Crystal, System, Theory, Remark, Result
gaseous SiI3OCH3, -, ωB97X-D3(BJ), -, dipole moment 1.62 D
gaseous RhH(CH2CHCH2)(GeH3)(CO)2, -, ωB97X-D3(BJ), "a species has a lower, rearranged form", dipole moment 2.97 D
gaseous Ta(OH)3Cl2, -, ωB97X-D3(BJ), -, dipole moment 2.68 D
gaseous triplet IrH(O)(PF3)3, -, ωB97X-D3(BJ), "a species has a lower, rearranged form; a species is a high-lying triplet, not what would really form", dipole moment 1.47 D
gaseous CoH(CH2CHCH2)(CH3O)(CO)2, -, ωB97X-D3(BJ), "a species has a lower, rearranged form", dipole moment 2.72 D
gaseous Al(NHSi(OSiH3)3)(CH3)2, -, ωB97X-D3(BJ), -, dipole moment 0.85 D
gaseous Gd(bipy)(hfac)3, "from the crystal with space group P-1, 4 formula units per primitive cell, hypothetical packing copied from the Tb analogue, an ordered model of a disordered crystal", rev-vdW-DF2, -, dipole moment 10.62 D; mean Gd-O bond length 2.350 Å; mean Gd-N bond length 2.542 Å
gaseous RuH(CH3)(cod)(CO)2, "cod: 1,5-cyclooctadiene", ωB97X-D3(BJ), -, dipole moment 3.87 D
gaseous InI, -, ωB97X-D3(BJ), -, dipole moment 3.19 D
gaseous triplet CuH(OH)I, -, ωB97X-D3(BJ), "a species has a lower, rearranged form; a species is a high-lying triplet, not what would really form", dipole moment 1.56 D
gaseous GeH3SiHI2, -, ωB97X-D3(BJ), -, dipole moment 1.19 D
gaseous NbH(SiHCl2)Cp(CO)3, -, ωB97X-D3(BJ), -, dipole moment 5.23 D
gaseous SiBr3SCH3, -, ωB97X-D3(BJ), -, dipole moment 1.94 D
gaseous Cu(OH)(iPr-amd), "name: (N,N'-diisopropylacetamidinato)(hydroxo)copper", ωB97M-V without VV10//ωB97X-D3(BJ), -, dipole moment 4.06 D
gaseous Ga(C2H5)2(CH3S), -, ωB97X-D3(BJ), -, dipole moment 1.99 D
"gaseous AlC7H16N, the monomer of Al2(C5H10N)2(Me)4 (C5H10N has SMILES [NH-]C1CCCC1)", "from the crystal with space group P41212, 4 formula units per primitive cell", rev-vdW-DF2, -, dipole moment 0.48 D
gaseous PtH3(MeCp), -, ωB97X-D3(BJ), -, dipole moment 2.40 D